Calculated properties

At the r2SCAN+rVV10 level, ZnEt2 adsorbed on bare β-Si3N4(10-10) (0.76 intact molecules per nm²) (remark: at best metastable, as a reacted form is lower in r2SCAN+rVV10) shows a shortest bond from adsorbate Zn to surface N of 2.14 Å, a shortest bond from adsorbate H to surface Si of 1.68 Å, a largest change in C-H bond length on adsorption of 0.168 Å, a largest change in Zn-C bond length on adsorption of 0.139 Å and a largest change in C-C bond length on adsorption of -0.017 Å.